DFT results

[DFT (r2SCAN)] hydroxylated monoclinic HfO2(001), with 7.6 bridging OH per nm², recoil ejection of Hf from the surface, kick along the outward normal to the Hf atom, which has 6 Hf-O bonds to the surface and lies 1.70 Å below the highest atom, 1.06 nm² cell at 0 K (remark: on a coarse k-mesh that may miss the band edges): calculated initial band gap of the slab (before the kick) = 4.88 eV
[DFT (r2SCAN)] Si0.5Ge0.5(100)-(2×1), with one H on each dimer atom, then modified (H replaced by Cl: 6.5 per nm²), recoil ejection of GeCl from the surface, kick along the outward normal to the group GeCl as a whole, which has 2 Ge-Ge and 1 Ge-Si bonds to the surface and whose Ge lies 2.05 Å below the highest atom, 1.22 nm² cell at 0 K (remark: on a coarse k-mesh that may miss the band edges): calculated initial band gap of the slab (before the kick) = 1.50 eV